formula; symmetry; theory; result
monoclinic B₈O; C2/m; DFT-r2SCAN; "B–O nearest-neighbor distance 1.47 Å; minimum B–B interatomic distance 1.69 Å"
LaYAgZn; F-43m; DFT-r2SCAN; "La–Ag nearest-neighbor distance 3.21 Å; Y–Zn nearest-neighbor distance 3.21 Å"
triclinic MnCr₃P₆Te₂O₂₄; P1; r²SCAN+U; "P–O nearest-neighbor distance 1.49 Å; Cr–O nearest-neighbor distance 1.89 Å; Te–O nearest-neighbor distance 1.97 Å; Mn–O nearest-neighbor distance 1.98 Å"
LiY2AlO; P4/mmm; DFT-r2SCAN; "Li–O nearest-neighbor distance 2.05 Å; Y–O nearest-neighbor distance 2.38 Å; Y–Al nearest-neighbor distance 3.14 Å"
monoclinic CsS₂O₄; P2₁/c; DFT-r2SCAN; "S–O nearest-neighbor distance 1.45 Å; minimum S–S interatomic distance 2.13 Å; Cs–O nearest-neighbor distance 3.08 Å"
monoclinic KCaCoCl₅; C2/c; r²SCAN+U+rVV10; "Co–Cl nearest-neighbor distance 2.28 Å; Ca–Cl nearest-neighbor distance 2.62 Å; K–Cl nearest-neighbor distance 3.02 Å"
monoclinic C₁₁H₂₀Cl₃NO₃; P2₁; r²SCAN+rVV10; C–Cl nearest-neighbor distance 1.78 Å
orthorhombic PrCoSb₃; Pbcm; DFT-r2SCAN; "Co–Sb nearest-neighbor distance 2.56 Å; minimum Sb–Sb interatomic distance 3.02 Å; Pr–Sb nearest-neighbor distance 3.24 Å"
monoclinic FrWCl₆; C2/c; r²SCAN+U+rVV10; "W–Cl nearest-neighbor distance 2.33 Å; Fr–Cl nearest-neighbor distance 3.58 Å"
La2WO6; P212121; DFT-r2SCAN; "W–O nearest-neighbor distance 1.86 Å; La–O nearest-neighbor distance 2.36 Å"
Ca2BiTaO6; R-3; DFT-r2SCAN; "Ta–O nearest-neighbor distance 2.00 Å; Ca–O nearest-neighbor distance 2.30 Å; Bi–O nearest-neighbor distance 2.36 Å"
monoclinic CaN₂Br₂; C2/m; r²SCAN+rVV10; "minimum N–N interatomic distance 1.09 Å; Ca–Br nearest-neighbor distance 2.89 Å"
tetragonal Mg₃ZrIr₄; P4/mmm; DFT-r2SCAN; "Mg–Ir nearest-neighbor distance 2.70 Å; Zr–Ir nearest-neighbor distance 2.74 Å"
G-phase Hf₆Co₁₆Ge₇; -; DFT-r2SCAN; "Co–Ge nearest-neighbor distance 2.35 Å; Hf–Co nearest-neighbor distance 2.79 Å"
Hf2ZrNi3PdAs4; Pm; DFT-r2SCAN; "Ni–As nearest-neighbor distance 2.38 Å; Pd–As nearest-neighbor distance 2.46 Å; Zr–As nearest-neighbor distance 2.60 Å; Hf–As nearest-neighbor distance 2.70 Å"
Rb3Li2MgF9; P-3m1; DFT-r2SCAN; "Li–F nearest-neighbor distance 1.95 Å; Mg–F nearest-neighbor distance 1.99 Å; Rb–F nearest-neighbor distance 2.85 Å"
Ce5PrN6; C2/m; DFT-r2SCAN; "Ce–N nearest-neighbor distance 2.48 Å; Pr–N nearest-neighbor distance 2.61 Å"
Cr2PSe6; P-31m; r²SCAN+rVV10; "P–Se nearest-neighbor distance 2.43 Å; Cr–Se nearest-neighbor distance 2.50 Å"
Zr6CoPt2; Amm2; DFT-r2SCAN; "Zr–Co nearest-neighbor distance 2.52 Å; Zr–Pt nearest-neighbor distance 2.77 Å"
rhombohedral Rb₁₂Au₆O; R3̄; DFT-r2SCAN; "Rb–O nearest-neighbor distance 2.78 Å; Rb–Au nearest-neighbor distance 3.38 Å"
Sc2RuAl; P4/mmm; DFT-r2SCAN; "Sc–Al nearest-neighbor distance 2.84 Å; Sc–Ru nearest-neighbor distance 2.84 Å"
tetragonal Hf₄CuIn; P4/mmm; DFT-r2SCAN; "Hf–Cu nearest-neighbor distance 2.82 Å; minimum Hf–Hf interatomic distance 3.08 Å; minimum In–In interatomic distance 3.13 Å"
tetragonal CaLa₂Pd₄Sb₃; P4̄m2; DFT-r2SCAN; "Pd–Sb nearest-neighbor distance 2.59 Å; Ca–Pd nearest-neighbor distance 2.80 Å; La–Pd nearest-neighbor distance 3.35 Å"
Ba2Cd(HPO4)2(H2PO4)2; P21/c; DFT-r2SCAN; "H–O nearest-neighbor distance 1.01 Å; P–O nearest-neighbor distance 1.51 Å; Cd–O nearest-neighbor distance 2.25 Å; Ba–O nearest-neighbor distance 2.67 Å"